1. Si(100)-(2×1):Br with Br–Si–Si–Br dimers, Mo atom (in Cl2MoO2; bonded to 2 O and 2 Cl, and to Br of the surface) of reacted MoO2Cl2 (turned into BrCl2MoO2 (with Br from the slab, on Si)), coverage 0.85 per nm²: r²SCAN+rVV10 (remark: other products may be lower) shortest Mo–O bond length 1.65 Å, longest Mo–O bond length 1.87 Å, shortest Mo–Cl bond length 2.30 Å, longest Mo–Cl bond length 2.37 Å, adsorbate–substrate bond distance d(Mo–Br) 2.41 Å, height above the topmost non-hydrogen atom of the adsorbate-free surface 0.9 Å
2. Pca2_1 Hf0.5Zr0.5O2 (011) slab in vacuum (8 cation layers), polar axis c, Hf and Zr in alternate planes, with 1 H2O taken up on each face per 37 Å² cell: r²SCAN+rVV10 (remark: not checked against measurements; the bare film is only metastable; it may have no barrier to the lower form; sensitive to the arrangement of H; only metastable) ionisation potential shift relative to the clean slab (measured from the bulk valence band maximum, averaged over the two faces) 0.70 eV
3. low-cristobalite SiO2(101) carrying 4.9 single (Q³) SiOH groups per 100 Å², reaction O-Si(SiCl3)Cl(OH)* + H2O → O-Si(SiCl3)(OH)2* + HCl (co-reactant's ligand exchange; following O-H* + Si2Cl6 → O-Si(SiCl3)Cl2* + HCl and then O-Si(SiCl3)Cl2* + H2O → O-Si(SiCl3)Cl(OH)* + HCl; the grafted Si is bonded to one O of the surface; SiCl3 = trichlorosilyl), 1.63 nm² cell: transition-state theory on HSE06-D3(BJ)//r²SCAN+rVV10 with a ωB97M-V cluster correction (remark: r2SCAN+rVV10 missed its lab check on barriers; a higher saddle may lie on the way; a lower path may exist) log_10 r for barrier crossing from the gas phase (r in s⁻¹ per unoccupied site, p = 1 Torr, T = 100 °C) -6.7, log_10 r for barrier crossing from the gas phase (r in s⁻¹ per unoccupied site, p = 1 Torr, T = 200 °C) -5.1, log_10 r for barrier crossing from the gas phase (r in s⁻¹ per unoccupied site, p = 1 Torr, T = 300 °C) -4.1, log_10 r for barrier crossing from the gas phase (r in s⁻¹ per unoccupied site, p = 1 Torr, T = 400 °C) -3.4, lg(k/s⁻¹) for passage over the barrier from the adsorbed state at 100 °C -5.2, lg(k/s⁻¹) for passage over the barrier from the adsorbed state at 200 °C -1.7
4. gaseous Sc(NH2)(OEt)2, name: amidodiethoxoscandium: binary-encounter-Bethe (BEB) theory on G0W0 levels//ωB97X-D3(BJ) (remark: not checked against measurements) total ionization cross section at an incident electron energy of 70 eV 22.5 Å², total ionization cross section at an incident electron energy of 100 eV 22.2 Å², total ionization cross section at an incident electron energy of 200 eV 17.9 Å², total ionization cross section at an incident electron energy of 500 eV 10.7 Å², total ionization cross section at an incident electron energy of 1000 eV 6.51 Å²
5. H2(ads) → 2 H(ads) on Si-terminated TaSi2(10-12), Cl precoverage 5.2 nm⁻², 1.53 nm² cell: harmonic transition-state theory on RPBE//rev-vdW-DF2 log₁₀ of the forward rate constant kf (s⁻¹) at 200 °C 8.3, log₁₀ of the forward rate constant kf (s⁻¹) at 300 °C 8.5, log₁₀ of the forward rate constant kf (s⁻¹) at 400 °C 8.7, log10 of the reverse rate constant in s⁻¹ at 300 °C, per site at unit coverages 8.2, log10 of the probability of reaction per impinging gas molecule at 300 °C, provided the layer does not block it -3.6
6. a Si dangling bond (backed by two Si and one O) with added H near the interface of Hf0.5Zr0.5O2/SiO2 on Si(001), 0.6 Å into the Si from interface 1, the upper (001) face of Si against SiO2: r2SCAN (remark: one site in one model; a lower structure may be missing; the same calculation in HSE06 missed its lab check) reaction energy ΔE for passivation with a reservoir of H2 molecules (Fermi level in the middle of the silicon band gap, negative when exothermic) -1.21 eV
7. H2 adsorbed on Rh(211) precovered with 2.8 CH2CHCH2 per nm², 1.07 nm² cell: RPBE//rev-vdW-DF2 (remark: the same calculation in rev-vdW-DF2 missed its lab check on clean surfaces; an adsorbed state may be short-lived; it may split as it lands) E_ads (negative if bound) -0.04 eV, weakening of adsorption relative to the clean surface (positive if weaker) 0.34 eV
8. the aqueous cleavage of the Si-H bond of SiH(NH2)2-H (a cluster model of hydrogen-rich nitride or polysilazane) by water, 3 further explicit waters, in pure water, an alternative to the lowest path found, associative path: PBE0-D3(BJ)/SMD//B3LYP-D4 (remark: this method missed its lab check) ΔG‡(25 °C, largest rise from reactants or any earlier minimum) 77.0 kJ mol⁻¹
9. bare Ir(111), ordered monolayer of the thiol C6H5F9S (R-SH → RS* + ½ H2, R = 1H,1H,2H,2H-perfluorohexyl), 2.62 molecules per nm², 1 per cell: rev-vdW-DF2 number of gauche torsions along the tails, Ng 0 per cell, mean number of surface anchoring bonds 3 per molecule, average S–Ir bond length (molecule–surface) 2.56 Å
10. amorphous In-Ga-Zn oxide (In:Ga:Zn = 3:2:1), O atom (bonded to 3 Ga at 1.86 to 1.87 Å), defect-free, quenched sample 5: r2SCAN (remark: such values missed their lab check; a learned potential made the glass) nuclear quadrupole coupling constant C_Q of ¹⁷O 5.63 MHz, η (EFG) 0.50
11. hafnium silicate (I41/amd, No. 141), Ti replacing Hf neighboring Al replacing Si (Ti_Hf–Al_Si), charge -1, atom: O with 1 Al at 1.75 Å, 1 Ti at 1.89 Å and 1 Hf at 2.27 Å, 1.7 Å from the defect: r²SCAN ΔSCF (remark: such values missed their lab check) O 1s XPS chemical shift relative to the defect-free host -1.12 eV, initial-state contribution to the O 1s core-level shift relative to the perfect crystal -0.54 eV, final-state term of the O 1s CLS (referenced to the defect-free bulk) -0.58 eV
12. inverse spinel zinc orthostannate (P4122, No. 91), Ir replacing Sn (Ir_Sn): r2SCAN Bader charge of the Ir atom in charge state +2 2.17 e, Bader charge of the Ir atom in charge state +1 1.99 e, Bader charge of the Ir atom in charge state 0 1.73 e, Bader charge of the Ir atom in charge state -1 1.38 e
13. a-HfO2 on a-In2O3, In atom (bonded to 5 O at 2.07 to 2.18 Å; 2.6 Å from the defect's centre; 2.4 Å into the amorphous In2O3 from the interface) at an O vacancy (charge +2; at the interface) in a stack: HSE06 (remark: one small model of the interface; includes a wider rearrangement of the stack) IAO atomic charge of indium in the electronic ground state 1.20 e
14. pre-reactive complex for the protonolysis reaction Sc(NH2)Br2 + NH3 → Sc(NH2)2Br + HBr in the gas phase, singlet: ωB97X-D3(BJ) S − ΣS(free reactants) at 298 K, 1 bar -127.3 J/(mol K), Hirshfeld fragment charge (first reactant) -0.29 e
15. rutile SnO2 (P42/mnm), Fe on Sn's site, charge -1, 5 unpaired electrons, no free-carrier scattering, 1e20 defects/cm³, 300 K, relaxation-time approximation: r²SCAN + T-matrix and Boltzmann transport (remark: this method missed its lab check on dopants that give free carriers; the defect's scattering is probably a little low; leaves out scattering by the defect's spin or reorientation) phonon frequency at 50% cumulative lattice thermal conductivity 2.9 THz, phonon MFP Λ at κ_cum/κL = 50% 77 nm
16. CH3CH(CH3)OH* → CH3C(CH3)OH* + H* on Ru(0001) already carrying 5.9 × 10¹⁴ Cl adatoms/cm², 1.02 nm² cell: RPBE//rev-vdW-DF2 (remark: the barrier may be too high, as the path starts above the reactants' lowest state; the barrier may be too low, as DFT didn't follow the whole path) forward activation barrier from the adsorbed reactant 1.36 eV, transition-state level on the energy profile, with the gas-phase reactant as zero 1.43 eV
17. wurtzite GaN (P63mc), Ca on Ga's site next to Ca on Ga's site, charge -1, spin 1/2, about Cs symmetry, nucleus: Ga with 4 N at 1.94 to 1.95 Å, 4.49 Å from the atom with the most spin, mean of 2 alike: PBEsol on HSE06 geometries (remark: the isotropic part lacks core polarization) A_iso(⁶⁹Ga) -4.84 MHz, b(⁶⁹Ga) (axial hf term, A∥ = a + 2b) 0.40 MHz
18. gaseous Ti(tBu)(OMe)3⁺, doublet, cation of: (tert-butyl)trimethoxotitanium: ωB97X-D3(BJ) E_ZPE 6.698 eV
19. β-Ga2O3 (010) surface without adsorbates, surface Ga atom (bonded to 3 O, and to Cl of the adsorbate; 0.1 Å below the adsorbate-free surface's top heavy atom; one of 2 alike) beside reacted MoO2Cl2 (split into ClMoO2 (on Ga and O) and Cl (on Ga)), coverage 0.73 per nm²: PBEsol ΔSCF on r²SCAN+rVV10 geometries (remark: its lab check passed, but had no case like this; the surface is metastable, as it has a lower form; other products may be lower) ΔBE(Ga 2p3/2) vs. the substrate peak 0.64 eV
20. cobalt interstitial in amorphous Zr2Al2O7, charge +3, Fermi level at mid-gap, mean over cells' lowest sites: DD-PBE0 on r²SCAN geometries (remark: not checked against measurements; a learned potential made the glass) insertion energy relative to an isolated Co atom -2.27 eV
21. a single Co adatom on Cu(100) with Pb in a quarter of its top layer: transition-state theory on r²SCAN+rVV10 (remark: not checked against measurements; the adatom is metastable, as it's lower once it enters or rearranges the surface; the added element's arrangement is assumed; the prefactor is assumed, and may be tenfold off) site-exchange rate per path with a top-layer atom, 25 °C 3.7e+07 s⁻¹, site-exchange rate per path with a top-layer atom, 100 °C 3.7e+08 s⁻¹, site-exchange rate per path with a top-layer atom, 250 °C 5.2e+09 s⁻¹, site-exchange rate per path with a top-layer atom, 400 °C 2.3e+10 s⁻¹
22. amorphous indium gallium zinc oxide with an atomic ratio of In:Ga:Zn = 2:3:1, O atom (neighbours Zn at 1.92 Å (which has 4 O), Ga at 1.95 Å (4 O), In at 2.19 Å (5 O), In at 2.46 Å (6 O); 2.85 Å from the defect) at an O vacancy (charge 0; the missing O was bonded to 1 In and 2 Ga; nearest metals Ga at 1.6 Å, In at 1.7 Å, Ga at 2.2 Å, Zn at 2.9 Å and In at 3.1 Å): LAK on r²SCAN geometries (remark: such values missed their lab check; a learned potential made the glass) nuclear quadrupole coupling constant C_Q of ¹⁷O -3.03 MHz, η (EFG) 0.45
23. interstitial H in amorphous In-Hf oxide (In:Hf = 5:1), 155-atom sample no. 3, Fermi level at the conduction band minimum, against ½H2: HISS (remark: a learned potential made the glass; the activation energy is too high, to judge by measurements on In-Ga-Zn oxides) formation plus migration energy for long-range diffusion, from the lowest-energy site, charge state +1 0.70 eV
24. m-HfO2(-111) fluorinated to 18.3 F per nm², ligand transfer F* + B(OCH3)3 → OCH3* + BF(OCH3)2, which hands OCH3 to a top Hf atom (originally bonded to 5 F and 3 O), 1.31 nm² cell: RPBE//r²SCAN+rVV10 (remark: not checked against measurements; other bonds change too; the starting site has a lower form; the surface is metastable, as it has a lower form) reaction energy to the adsorbed products, referenced to the separated reactants, excluding desorption 1.43 eV